r2SCAN+rVV10 predicts that rhombohedral BY [R-3m, no. 166] has a bulk modulus of 84 GPa.